Simulation summary

- trigonal potassium hexafluorotechnetate(IV) (K2TcF6) in P-3m1, trigonal: r2SCAN-L (remark: doubtful: the average over energy may be far from the value at the Fermi level itself, and can even change the other way) density of states within about 0.2 eV of the Fermi level 1.745 states/eV per atom